According to PBEsol, ScIn3AlN5 (R3m) (remark: without LO-TO splitting) has a top optical phonon of 723 cm⁻¹.